First-principles data

formula  functional  remark  abs(ν_imag) at the TS, rigid slab [cm⁻¹]  q_ads(TS), net Bader charge [e]  ZPE correction to the forward barrier [eV]
CHCCH* + CHC* formation from CHCCHCHC* on the (10-11) plane of ε-TaN with a terminating N layer  rev-vdW-DF2  the barrier may be far too high, as the path may not begin at the reactant's lowest pose  250  -2.27  -0.11